Simulation summary

At the DFT (PBE) level, ordered Hf0.5Ti0.5O2 (#18) ((001) plane strained biaxially by -3%) shows a computed band gap of 2.70 eV. In the lab, Hf0.5Ti0.5O2 (orthorhombic, Pbcn) shows an optical gap of 3.42 eV (film, as deposited, indirect allowed transition, XPS Hf:Ti 0.48:0.52, optical absorption).
At the DFT (PBEsol) level, Ta2NbWC3 (#160) (external pressure of 10 GPa) shows a computed band gap of 0.00 eV.
According to optB88-vdW, TaWS4 (#187) has a computed band gap of 0.00 eV.
At the HSE06@PBE level, HfO2 (#29) ((001) plane strained biaxially by -3.6%) shows a computed band gap of 6.14 eV. As measured, unstrained HfO2 (monoclinic, P21/c) has a band gap of 5.7 eV.